- Ca2LaO6Ta in R-3, +1.6% biaxial (0001) strain at constant perpendicular cell length: DFT-PBEsol strain energy 7.772 meV/atom, mean in-plane stress σ∥ (positive = tensile) 5.233 GPa
- Mg2SiO4 in P-3m1, +3.6% uniaxial strain along [11-20], other dimensions held: vdW-DF2 strain energy 6.087 meV/atom, stress along the uniaxial loading direction (positive for tension) 4.934 GPa
- Ti4Fe in I4/m, -0.8% biaxial strain in the (001) plane: MACE-MPA-0 (machine-learned potential) strain energy 1.372 meV/atom, mean in-plane stress σ∥ (positive = tensile) -1.794 GPa
- Al3Ga2O8 in C2/m, +1% biaxial strain parallel to (010): SevenNet-0 (machine-learned potential) strain energy 1.889 meV/atom, mean in-plane stress σ∥ (positive = tensile) 2.968 GPa
- AgCu2SbTe4 in I-42m, +1.5% biaxial (110) strain at constant perpendicular cell length: hybrid DFT (HSE06) strain energy 4.330 meV/atom, mean in-plane stress σ∥ (positive = tensile) 1.498 GPa
- AlNbO6Sr2 in I4/m, -1.2% axial strain in the [110] direction: BEEF-vdW (remark: doubtful) strain energy 1.336 meV/atom, stress along the uniaxial loading direction (positive for tension) -2.786 GPa
- InPS4 in I-4, +1% axial strain in the [001] direction: DFT-PBEsol strain energy 0.105 meV/atom, stress along the uniaxial loading direction (positive for tension) 0.147 GPa
- GeBi4Te7 in P-3m1, +1.5% shear strain between [1-100] and [0001]: BEEF-vdW strain energy 0.379 meV/atom, shear stress 0.231 GPa